Computed values

Formula & Symmetry & System & Functional & Remark & Result & measured \\
\hline
ordered Mg0.25Zn0.75O & No. 25 & +0.8% uniaxial strain along [100] & GGA-PBE & doubtful & directionally averaged hole effective mass (harmonic mean) 0.601 m₀ & - \\
Sc2InGaO6 & P-3m1 & +1.5% uniaxial strain along [0001], other dimensions held & GGA-PBE & - & avg. NN distance rNN 2.099 angstrom; minimum first-shell distance around In 2.250 angstrom; maximum first-shell In–neighbour separation r_max 2.250 angstrom & - \\
BiNbSrNaO6 & No. 216 & - & r2SCAN meta-GGA & - & mean atomic volume 14.3 Å³ per atom & - \\
Hg3CdMg2O6 & No. 146 & +2% biaxial strain in the (0001) plane & HSE06+D3(BJ) & doubtful: it includes the strain energy of another functional's geometry & energy difference ΔE with respect to the unstrained lattice 6.492 meV atom⁻¹ & - \\
tolbachite (copper(II) chloride) & - & - & PBE+D2 & - & magnetization M 0.00 μB per atom & - \\
hexagonal diamond silicon & No. 194 & - & optB88-vdW & - & calculated Eg (direct) 1.020 eV & Si (Fd-3m): smallest direct gap 3.4 eV (298 K, at Γ) \\
In4AsN3 & No. 215 & - & PET-MAD-S 1.6 (machine-learned potential) & without LO-TO splitting & highest Γ-point phonon frequency 476 1/cm & - \\
CdGeP2 & I-42d & on the lattice of ZnGeP2 & HSE06@PBE & - & calculated Eg (direct) 2.162 eV & unstrained CdGeP2 (I-42d): band gap 1.8 eV \\
InSc2N3 & No. 139 & -1% biaxial strain in the (001) plane & GGA-PBE & without LO-TO splitting & highest Γ-point phonon frequency 553 1/cm & - \\
TiSi2O6 & No. 5 & +1% biaxial strain in the (100) plane, other dimensions held & r2SCAN meta-GGA & doubtful & me* 5.54 m₀ & - \\
gamma-molybdenum monocarbide & - & - & DFT-LDA & without LO-TO splitting & highest Γ-point phonon frequency 632 1/cm & - \\
L12 Au3Ni & No. 221 & - & GGA-PBEsol & - & compression modulus 184 GPa & - \\